Computed values

1. gaseous AlH(NEt2), name: (diethylamido)hydridoaluminium: G0W0@ωB97X-D3(BJ)//ωB97X-D3(BJ) (remark: not checked against measurements) electron binding energy of occupied level 13, numbered downward from the highest with degenerate levels taken together 16.0 eV, electron binding energy of occupied level 14, numbered downward from the highest with degenerate levels taken together 19.2 eV, electron binding energy of occupied level 15, numbered downward from the highest with degenerate levels taken together 20.6 eV, electron binding energy of occupied level 16, numbered downward from the highest with degenerate levels taken together 22.9 eV, electron binding energy of occupied level 17, numbered downward from the highest with degenerate levels taken together 24.4 eV, electron binding energy of occupied level 18, numbered downward from the highest with degenerate levels taken together 27.4 eV
2. gaseous Pt(CO)2(NMe3), name: dicarbonyl(trimethylamine)platinum: G0W0@ωB97X-D3(BJ)//ωB97X-D3(BJ) (remark: not checked against measurements) electron binding energy of occupied level 13, numbered downward from the highest with degenerate levels taken together 16.8 eV, electron binding energy of occupied level 14, numbered downward from the highest with degenerate levels taken together 17.1 eV, electron binding energy of occupied level 15, numbered downward from the highest with degenerate levels taken together 18.3 eV, electron binding energy of occupied level 16, numbered downward from the highest with degenerate levels taken together 18.6 eV, electron binding energy of occupied level 17, numbered downward from the highest with degenerate levels taken together 20.6 eV, electron binding energy of occupied level 18, numbered downward from the highest with degenerate levels taken together 23.7 eV
3. gaseous AlCl2(NMe3), name: dichloro(trimethylamine)aluminium: G0W0@ωB97X-D3(BJ)//ωB97X-D3(BJ) (remark: not checked against measurements) electron binding energy of occupied level 13, numbered downward from the highest with degenerate levels taken together 17.3 eV, electron binding energy of occupied level 14, numbered downward from the highest with degenerate levels taken together 18.0 eV, electron binding energy of occupied level 15, numbered downward from the highest with degenerate levels taken together 21.2 eV, electron binding energy of occupied level 16, numbered downward from the highest with degenerate levels taken together 23.9 eV, electron binding energy of occupied level 17, numbered downward from the highest with degenerate levels taken together 24.1 eV, electron binding energy of occupied level 18, numbered downward from the highest with degenerate levels taken together 24.2 eV
4. gaseous WF3(OH), name: trifluoro(hydroxo)tungsten: G0W0@ωB97X-D3(BJ)//ωB97X-D3(BJ) (remark: not checked against measurements) electron binding energy of occupied level 13, numbered downward from the highest with degenerate levels taken together 36.3 eV, electron binding energy of occupied level 14, numbered downward from the highest with degenerate levels taken together 37.1 eV
5. gaseous V(SiMe3)Cl3, name: trichloro(trimethylsilyl)vanadium: G0W0@ωB97X-D3(BJ)//ωB97X-D3(BJ) (remark: not checked against measurements) electron binding energy of occupied level 13, numbered downward from the highest with degenerate levels taken together 14.2 eV, electron binding energy of occupied level 14, numbered downward from the highest with degenerate levels taken together 14.8 eV, electron binding energy of occupied level 15, numbered downward from the highest with degenerate levels taken together 15.0 eV, electron binding energy of occupied level 16, numbered downward from the highest with degenerate levels taken together 16.0 eV, electron binding energy of occupied level 17, numbered downward from the highest with degenerate levels taken together 22.4 eV, electron binding energy of occupied level 18, numbered downward from the highest with degenerate levels taken together 23.3 eV
6. gaseous CH2Ph, name: benzyl radical: G0W0@ωB97X-D3(BJ)//ωB97X-D3(BJ) (remark: not checked against measurements) electron binding energy of occupied level 13, numbered downward from the highest with degenerate levels taken together 17.1 eV, electron binding energy of occupied level 14, numbered downward from the highest with degenerate levels taken together 19.0 eV, electron binding energy of occupied level 15, numbered downward from the highest with degenerate levels taken together 19.7 eV, electron binding energy of occupied level 16, numbered downward from the highest with degenerate levels taken together 21.3 eV, electron binding energy of occupied level 17, numbered downward from the highest with degenerate levels taken together 21.8 eV, electron binding energy of occupied level 18, numbered downward from the highest with degenerate levels taken together 23.6 eV
7. gaseous IrHF2, name: difluorohydridoiridium: G0W0@ωB97X-D3(BJ)//ωB97X-D3(BJ) (remark: not checked against measurements) electron binding energy of occupied level 13, numbered downward from the highest with degenerate levels taken together 17.8 eV, electron binding energy of occupied level 14, numbered downward from the highest with degenerate levels taken together 18.2 eV, electron binding energy of occupied level 15, numbered downward from the highest with degenerate levels taken together 36.3 eV, electron binding energy of occupied level 16, numbered downward from the highest with degenerate levels taken together 37.1 eV
8. gaseous Co(acac)2, name: bis(acetylacetonato)cobalt: G0W0@ωB97X-D3(BJ)//ωB97X-D3(BJ) (remark: not checked against measurements) electron binding energy of occupied level 13, numbered downward from the highest with degenerate levels taken together 12.0 eV, electron binding energy of occupied level 14, numbered downward from the highest with degenerate levels taken together 12.2 eV, electron binding energy of occupied level 15, numbered downward from the highest with degenerate levels taken together 12.2 eV, electron binding energy of occupied level 16, numbered downward from the highest with degenerate levels taken together 12.6 eV, electron binding energy of occupied level 17, numbered downward from the highest with degenerate levels taken together 13.0 eV, electron binding energy of occupied level 18, numbered downward from the highest with degenerate levels taken together 13.0 eV
9. gaseous SiCpCl2, name: dichloro(cyclopentadienyl)silicon: G0W0@ωB97X-D3(BJ)//ωB97X-D3(BJ) (remark: not checked against measurements) electron binding energy of occupied level 13, numbered downward from the highest with degenerate levels taken together 14.2 eV, electron binding energy of occupied level 14, numbered downward from the highest with degenerate levels taken together 14.3 eV, electron binding energy of occupied level 15, numbered downward from the highest with degenerate levels taken together 14.7 eV, electron binding energy of occupied level 16, numbered downward from the highest with degenerate levels taken together 16.6 eV, electron binding energy of occupied level 17, numbered downward from the highest with degenerate levels taken together 17.0 eV, electron binding energy of occupied level 18, numbered downward from the highest with degenerate levels taken together 17.6 eV